DFT results

According to Boltzmann equation in r2SCAN+U, with Al's mass set to 55.9, LaAl₃(BO₃)₄ in R32 (temperature: 600, mass of: Al, mass: 55.9) has a κl,avg (600 K, BTE, r2SCAN+U, mass of one element modified) of 4.22 W/m-K, a κL along the highest-κL direction with one element's mass modified (BTE, r²SCAN+U, 600 K) of 4.35 W/m-K, a κ_lat along the lowest-conductivity axis (T = 600 K, BTE, r²SCAN+U, mass of one atomic species changed) of 3.97 W/m-K, a κL,max/κL,min at 600 K with the mass of one element modified (r²SCAN+U, BTE) of 1.09, a r2SCAN+U BTE mean phonon thermal conductivity κph at 600 K with no isotope disorder and the mass of one element substituted of 4.26 W/m-K and a mean relative phonon linewidth at 600 K (BTE, r2SCAN+U, one element's mass changed) of 2.60 %.
At the Boltzmann equation in r2SCAN+U, with Cr's mass set to 27 level, MgAlCrO₄ spinel in Imma (temperature: 600, mass of: Cr, mass: 27.0) (remark: without scattering by spins) shows a κl,avg (600 K, BTE, r2SCAN+U, mass of one element modified) of 18.33 W/m-K, a κL along the highest-κL direction with one element's mass modified (BTE, r²SCAN+U, 600 K) of 19.12 W/m-K, a κ_lat along the lowest-conductivity axis (T = 600 K, BTE, r²SCAN+U, mass of one atomic species changed) of 17.15 W/m-K, a κL,max/κL,min at 600 K with the mass of one element modified (r²SCAN+U, BTE) of 1.11, a r2SCAN+U BTE mean phonon thermal conductivity κph at 600 K with no isotope disorder and the mass of one element substituted of 18.46 W/m-K and a κL along a at 600 K (r2SCAN+U BTE, one element's mass changed) of 17.15 W/m-K.